First-principles data

Formula; Space group; Method; Remark; ΔEf [eV atom⁻¹]
orthorhombic FeMnPt3Ni4; Imm2; BEEF-vdW; doubtful: it includes the strain energy of another functional's geometry; -0.1
trigonal InSnSb; P3m1; HSE06 hybrid DFT; -; 0.0
hexagonal BaNi3Cu2; P6/mmm; TM; -; 0.1
ScGaO3; C2/m; HSE06 hybrid DFT; -; -2.6
tetragonal Bi2ScInO; P4/mmm; r2SCAN+rVV10; -; -0.8
TlGaCl6; R-3; BLYP; -; -0.8
monoclinic Sc6IrRuPt4; C2/m; BLYP; doubtful: it includes the strain energy of another functional's geometry; -1.2
tetragonal TiPtAuZn; I-4m2; HSE06 hybrid DFT; doubtful: it includes the strain energy of another functional's geometry; -0.6
Ca4I5Cl3; Cm; DFT-LDA; doubtful: it includes the strain energy of another functional's geometry; -2.2
tetragonal InAl2P2Sb; I-4m2; r2SCAN meta-GGA; -; -0.4
monoclinic LaAlSeS; Pm; TM; -; -1.5
rhombohedral Sc2InBN4; R3m; DFT (PBEsol); -; -0.6
monoclinic Lu3Pd6AgAu2; C2/m; r2SCAN meta-GGA; -; -0.9
rhombohedral Nb2Fe3Sn2; R3m; r2SCAN meta-GGA; -; 0.0
tetragonal HfZrMoRh; P4mm; HSE06 hybrid DFT; -; -0.6
orthorhombic TiIrRuCu; Pmmm; SOGGA11; -; -0.3
hexagonal Ti3GaN2; P6_3/mmc; TM; doubtful: it includes the strain energy of another functional's geometry; -1.5
K2NbF4; I4/mmm; r2SCAN meta-GGA; -; -2.5
orthorhombic Ti2NbMoAl4; Pmmm; SevenNet-0 (machine-learned potential); doubtful: it relaxed to a cell whose proportions differ from the given one's by over 8%; -0.4
rhombohedral YNiO3; R-3c; DFT (PBEsol); -; -2.3
triclinic AgInSnTe3Se; P1; r2SCAN meta-GGA; -; -0.3
CsAcSSe; R3m; AM05; -; -1.8
cubic YRhS; F-43m; DFT (PBEsol); -; -1.1
Zn3Ga3Si2TaO14; P321; r2SCAN+D3(BJ); -; -2.3